First-principles data

Formula, Symmetry, Method, Result
Mg6GeO8 (210), Fm-3m, r²SCAN, surface energy 1.7 J/m2
PtSnO4, P2/c, r²SCAN, shear modulus 90 GPa; Young's modulus 238 GPa